[DFT (r2SCAN)] Ti19Si8 (No. 65): formation energy from the elements = -0.6 eV per atom
[r²SCAN+rVV10] LaZn5(11-21) on BAs(110) (remark: this method failed a lab check: work of separation): interfacial work of separation = 1.69 J/m^2